First-principles data

Crystal & Symmetry & Case & Method & Remark & Result \\
\hline
ScPtCo2 & P4/mmm & at 10 GPa & PBEsol & doubtful: it relaxed to a cell whose proportions differ from the given one's by over 8% & mean density of states in a window of roughly ±0.2 eV centred on E$_F$ 1.174 states/eV per atom; mean Fermi velocity ⟨v$_F$⟩ 2.499 10⁵ m/s; DOS spin polarization near E$_F$ -64.16 %; highest spin moment of any atom 1.292 Bohr magnetons \\
MgInAlS$_4$ & I$\bar{4}$ & - & optB88-vdW & doubtful: it includes the strain energy of another functional's geometry & ΔE$_f$ -1.2 eV per atom \\
MnNi$_7$ & Fm$\bar{3}$m & - & r2SCAN & - & cell parameter a 7.025 Å; ρ$_{calc}$ 8.924 g/cm3; mean nearest-neighbor separation 2.484 Å \\
ordered Al$_2$As$_{0.5}$Sb$_{0.5}$Bi & P2/m & - & TM & doubtful & mean density of states in a window of roughly ±0.2 eV centred on E$_F$ 0.498 states/eV per atom \\
Mg2Pt & I4/mcm & on the lattice of Mg2Ni & r2SCAN & - & phonon contribution to the basal-plane electrical resistivity at 300 K 8.212 uOhm cm; ρ$_{ph}$(300 K) along c 12.23 uOhm cm; EPC constant λ 0.156; electron mean free path at 300 K 21.51 nm \\
Ta$_3$Au & Pm$\bar{3}$n & lattice fixed to that of Hf$_3$Au & r2SCAN & - & mean nearest-neighbor separation 2.800 Å; average distance from the Ta site to its 14 nearest neighbors 3.161 Å \\
AgInSnTe$_2$Se$_2$ & P1 & - & HSE06 & - & ρ$_{calc}$ 5.550 g/cm3; mean nearest-neighbor separation 2.647 Å; cell parameter a 6.120 Å; b 6.189 Å; cell parameter along the c axis 7.254 Å; mean Te–neighbor distance (3 nearest neighbors) 2.794 Å \\
K$_2$AsOF$_5$ & I4mm & - & PBEsol & - & orientationally averaged electronic relative permittivity ε$_r$,∞ 2.114; zero-frequency electronic refractive index (directional average) 1.454; linear birefringence (e-ray index minus o-ray index) 0.020 \\
In$_5$GaAs$_3$P$_3$ & P3m1 & - & r2SCAN & - & ρ$_{calc}$ 5.087 g/cm3; mean nearest-neighbor separation 2.545 Å; cell parameter a 4.197 Å; cell parameter along the c axis 20.57 Å; average distance from the P site to its 4 nearest neighbors 2.563 Å \\
Fe$_2$CrCSn & P4/mmm & - & r²SCAN+rVV10 & doubtful: it includes the strain energy of another functional's geometry & ΔE$_f$ 0.1 eV per atom \\
Mn$_6$MoW$_2$ & Fmmm & - & PBEsol & doubtful: it relaxed to a cell whose proportions differ from the given one's by over 8% & magnetic moment per atom 0.8 μB per atom \\
SrScPO & Pmc2$_1$ & - & r2SCAN & - & electron band mass 1.00 mₑ \\
V$_4$GaPb & P4/mmm & - & HSE06 & - & C$_{33}$ 247.2 GPa; C$_{44}$ 105.0 GPa; isotropic Poisson ratio (VRH) 0.271; polycrystalline longitudinal elastic wave velocity v$_l$ 5.599 km s⁻¹; polycrystalline transverse sound velocity 3.136 km s⁻¹; Debye temperature from elastic wave velocities 422.0 K \\
AgRhSe$_2$ & R$\bar{3}$m & - & PET-OMAD-S (machine-learned potential) & - & modulus of rigidity (Hill average) 8.98 GPa; Young's modulus (Voigt–Reuss–Hill average) 26.00 GPa; C$_{11}$ 108.1 GPa; C$_{12}$ 72.69 GPa; C$_{13}$ 73.36 GPa; C$_{33}$ 95.58 GPa \\
zircon-type ScPO4 & I41/amd & - & PBEsol & - & ΔE$_f$ -3.0 eV per atom \\
V$_3$InO$_6$ & R3 & - & PBEsol & - & C$_{13}$ 177.1 GPa; C$_{33}$ 241.1 GPa; C$_{44}$ 82.43 GPa; highest spin moment of any atom 1.625 Bohr magnetons; isotropic Poisson ratio (VRH) 0.365; polycrystalline longitudinal elastic wave velocity v$_l$ 7.189 km s⁻¹ \\